Calculations on a Zn atom (bonded to 4 O; 3.28 Å from the defect) at interstitial H (charge +1; as a hydroxyl; nearest metals Ga at 2.4 Å, Ga at 2.6 Å, In at 2.8 Å, In at 3.1 Å and Zn at 3.3 Å) in low-density a-InGaZnO$_4$ model with ρ = 5.24 g·cm⁻³ with DFT-r2SCAN (remark: such values missed their lab check; a learned potential made the glass; includes a lasting rearrangement of the glass; the sign means little, as η is near 1) yield a ⁶⁷Zn quadrupole coupling constant (C_Q) of -36.3 MHz and an EFG tensor asymmetry of 0.98.

Calculations on a pair made of a chlorine-for-carbon substitution and a gallium-for-silicon substitution (ClC–GaSi) in 4H-SiC (P6$_3$mc) (4H, q = +1, Cs symmetry) with HSE06 at r²SCAN's lattice yield a mean separation of the defect's chlorine atom from 2 neighbouring silicon atoms of 2.230 Å.

Calculations on a Hf atom (bonded to 5 O at 1.96 to 2.82 Å and 1 Si at 3.02 Å; 1.9 Å from the defect's centre; 0.6 Å into the amorphous SiO2 from the SiO2/HfO2 interface nearest the channel's upper face) at an O vacancy (charge 0; 0.1 Å into the amorphous SiO2 from the SiO2/HfO2 interface nearest the channel's upper face) in a stack of HfO2/SiO2 on Si(001) with DFT-HSE06 (remark: one small model of the interface) yield a ground-state Hf partial charge from intrinsic atomic orbitals of 1.54 e.

Calculations on a Ge atom (bonded to 3 Si at 2.38 to 2.44 Å; 2.1 Å from the defect's centre; 3.1 Å into the Si0.75Ge0.25 from the Si0.75Ge0.25/SiO2 interface at the channel's upper face) at a Si vacancy (charge -2; 1.7 Å into the Si0.75Ge0.25 from the Si0.75Ge0.25/SiO2 interface at the channel's upper face) in a stack of HfO$_2$/SiO$_2$ gate stack on Si$_{0.75}$Ge$_{0.25}$(001) biaxially strained to Si with r²SCAN ΔSCF on HSE06 geometries (remark: atoms' shifts narrowly missed their lab check; one small model of the interface; the alloy is an ordered stand-in; atoms move off their sites) yield a Ge 2p XPS peak shift towards higher binding energy from the mean peak position inside defect-free Si$_{0.75}$Ge$_{0.25}$ of -1.38 eV.

With DFT-r2SCAN, we obtain for Ga on Hf's site near the interface of amorphous HfO2 on amorphous InGa3Zn2O8 (0.8 Å into the amorphous HfO2 from interface 2, at a site bonded to 6 O) (remark: one site in one model; shallow levels aren't counted) a stable charge state at the a-InGa$_3$Zn$_2$O$_8$ VBM of 1 e and a stable defect charge for the Fermi level at the bottom of the conduction band of amorphous InGa$_3$Zn$_2$O$_8$ of -1 e.

With a mean-field microkinetic model on optB88-vdW//rev-vdW-DF2 (worse than guessing on published processes), we obtain for MoOCl$_4$/NH$_3$/H$_2$ thermal ALD of Mo$_2$N on Mo/N-terminated β-Mo$_2$N(001) (doses: 10 Pa for 2 s then 100 Pa for 10 s then 100 Pa for 10 s, with 5 s purges) (remark: this model missed its lab check; the model lacks some of a nitride's states, so a lack of growth may be false; saturation is unsure, as dense layers rebuild the surface; no growth of Mo2N; that may be false, as this functional puts deposition too far uphill) a net Mo gain per ALD cycle at a substrate temperature of 100 °C of 0.00 atoms/nm², a net N gain per ALD cycle at a substrate temperature of 100 °C of 0.00 atoms/nm², a net Mo gain per ALD cycle at a substrate temperature of 200 °C of 0.00 atoms/nm², a net N gain per ALD cycle at a substrate temperature of 200 °C of 0.00 atoms/nm², a net Mo gain per ALD cycle at a substrate temperature of 300 °C of 0.00 atoms/nm² and a net N gain per ALD cycle at a substrate temperature of 300 °C of 0.00 atoms/nm².

Calculations on the gas-phase ligand exchange Ir(Me-amd)(CO)2 + AlCl3 → IrCl(CO)2 + Al(Me-amd)Cl2 (Me-amd: N,N'-dimethylacetamidinate) with PBE0-D3(BJ)//ωB97X-D3(BJ) (remark: not checked against measurements) yield a 298 K reaction enthalpy of -5.2 kJ mol⁻¹.

With r²SCAN ΔSCF on r²SCAN+rVV10 geometries, we obtain for a C atom (bonded to 3 H and C; C-C 1.49 Å) of intact adsorbed acetylacetone (enol) on bare (010) β-Ga$_2$O$_3$ (surface coverage 0.73 nm⁻²) (remark: not checked against measurements; the surface is metastable, as it has a lower form; at best metastable, as a reacted form is lower; a bond of the surface opens) a ΔBE(C 1s) vs. C bonded to 3 H and C in Hacac(g) (heavy neighbor at 1.50 Å) of -0.06 eV, an initial-state part of the C 1s shift (relative to C bonded to 3 H and C in gaseous Hacac, 1.50 Å from its heavy neighbour) of 1.00 eV and a final-state (screening) part of the C 1s shift (relative to C bonded to 3 H and C in gaseous Hacac, 1.50 Å from its heavy neighbour) of -1.06 eV.

With one-shot HSE06 on r²SCAN+rVV10 orbitals and geometries, we obtain for a freestanding ZrO$_2$ membrane with (011) faces and 8 cation layers, derived from the polar oIII polymorph (Pca2_1) (polarized along c, with F⁻ adsorbates on the positive surface and fluorine substituted for oxygen on the negative, each at a coverage of 1 per 38 Å²) (remark: not checked against measurements; the bare film is only metastable) a ΔE$_{rxn}$ per surface charge pair for bare slab + HF → modified slab + H$_2$O of -3.539 eV and an ionization energy shift with respect to the bare film (referenced to the bulk band edge, average of both faces) of 1.32 eV.

Calculations on the reaction Ge-H* + AlCl3 → Ge-AlCl2* + HCl (ligand exchange on a hydrogen-ended surface) on Ge(100)-2×1 with both atoms of every dimer capped by a single H (1.28 nm² surface cell) with ωB97M-V//r²SCAN+rVV10 (remark: not checked against measurements; other bonds change too) yield a reaction energy ΔE, separated reactants → separated products of 0.75 eV, an energy of reaction from isolated reactants to adsorbed products, before any product desorbs of 0.30 eV and a desorption energy of the volatile product of 0.46 eV.

Calculations on the reaction Hf(MeCp)(NH)* → Hf(NH)* + (MeCp)* on Hf/N-terminated HfN(100) with r²SCAN+rVV10//rev-vdW-DF2 (remark: the same calculation in rev-vdW-DF2 missed its lab check; close to its periodic image, so may depend on the cell's size) yield a barrier height from the adsorbed reactant to the transition state of 1.84 eV.

With PBEsol on HSE06 geometries, we obtain for a pair made of a fluorine interstitial and an oxygen interstitial ($\mathrm{F_{i}}$–$\mathrm{O_{i}}$) in zincblende Si$_{0.5}$Ge$_{0.5}$ (F$\bar{4}$3m) (an ordered alloy, charge 0, spin 1/2, about Cs symmetry, nucleus: Si with 4 Ge at 2.39 to 2.40 Å, 5.95 Å from the atom with the most spin) (remark: this charge is never the stable one; sensitive to the k-mesh; the isotropic part lacks core polarization) an isotropic part of the ²⁹Si hyperfine tensor of -14.7 MHz and an anisotropic HF interaction constant b for ²⁹Si (defined by A∥ = a + 2b) of -1.69 MHz.

Calculations on a pair made of a carbon-for-oxygen substitution and a tantalum-for-hafnium substitution (CO–TaHf) in HfO$_2$ (Pca2$_1$) (charge +3, at a 3-fold site of O, C1 symmetry, local vibrational mode: the only one) with RPBE at r²SCAN's lattice (remark: its lab check passed, but had no case like this) yield a harmonic frequency ω of 950 cm^-1.

Calculations on a Zn atom (bonded to 4 O; to 5 O without the defect; 2.65 Å from the defect) at an O vacancy with one H 3.9 Å away (charge -1; as H on metal; the missing O was bonded to 1 In and 3 Zn; the metals nearest to the vacant site are Zn at 1.5 Å, Zn at 1.7 Å, Zn at 1.8 Å, Zn at 2.6 Å and Zn at 2.9 Å) in indium zinc oxide (amorphous, 1 In per 3 Zn) with HSE06 on r²SCAN geometries (remark: such values missed their lab check; a learned potential made the glass; metals trap two of the electrons, and in HSE06 such forms are almost never as stable as charge +1) yield a ⁶⁷Zn quadrupole coupling constant (C_Q) of 19.9 MHz.

Calculations on a surface Al atom (bonded to 6 Al, and to N of the adsorbate; 1.3 Å below the adsorbate-free surface's top heavy atom; one of 2 alike) beside reacted NF3 (split into N (on Al) and 3 × F (on Al)) on bare Al(111) (coverage 0.91 per nm²) with r²SCAN ΔSCF on r²SCAN+rVV10 geometries (remark: its lab check passed, but had no case like this; other products may be lower) yield an Al 2p3/2 core-level binding energy relative to E$_F$ (calibrated against one experimental peak) of 72.86 eV, an Al 2p3/2 core-level shift with respect to the substrate line of 0.20 eV, an Al 2p3/2 BE shift from the substrate line (initial-state part only) of 0.19 eV and a ΔBE_final(Al 2p3/2) vs. substrate peak of 0.01 eV.

With DFT-r2SCAN, we obtain for a freestanding nanowire (growth direction [10$\bar{1}$0], diameter 1.05 nm) of Re (P6$_3$/mmc) (28 atoms per unit cell) (remark: not checked against measurements; magnetic here, unlike the bulk, perhaps spuriously) an excess energy with respect to bulk at 0 K of 1.238 eV atom⁻¹ and an energy relative to bulk, normalised to the nominal surface area (T = 0 K) of 3.53 J m-2.